Computed values

compound; symmetry; method; result
C13H8BrNO3S; P-1; r2SCAN+rVV10 shifted to the HSE06 gap; "refractive index at 589 nm for light polarized at 48° to a 1.61; refractive index at 589 nm at 25° to the c axis 2.18; refractive index at 589 nm for light polarized at 42° to a 2.80"
NiInF₆; P1̄, no. 2; r2SCAN+U shifted to the HSE06 gap; "refractive index at 589 nm for light polarized at 62° to a 1.57; refractive index at 589 nm for light polarized at 36° to a 1.73; refractive index at 589 nm at 25° to the c axis 1.76"
ZnFeSi₄O₁₀; P4/ncc, no. 130; r2SCAN+U shifted to the HSE06 gap; "n(E ⊥ c) at 589 nm 1.67; refractive index nc at 589 nm 1.68"
BaSrAm2O6; P21/m; r2SCAN shifted to the HSE06 gap; "nb(589 nm) 2.12; refractive index at 589 nm at 11° to the c axis 2.66; refractive index at 589 nm for light polarized at 11° to a 2.80"
RbCl3; Pnma; r2SCAN+rVV10 shifted to the HSE06 gap; "refractive index along the a axis at 589 nm 2.26; nb(589 nm) 1.58; refractive index nc at 589 nm 2.10"
BaSrGeO₄; P2₁2₁2₁, no. 19; r2SCAN shifted to the HSE06 gap; "refractive index along the a axis at 589 nm 1.82; nb(589 nm) 1.85; refractive index nc at 589 nm 1.83"
Ba₂SrIn₂O₆; I4/mmm, no. 139; r2SCAN shifted to the HSE06 gap; "n(E ⊥ c) at 589 nm 2.05; refractive index nc at 589 nm 2.01"
HoZnAsO; P4/nmm; r2SCAN shifted to the HSE06 gap; "n(E ⊥ c) at 589 nm 3.51; refractive index nc at 589 nm 3.18"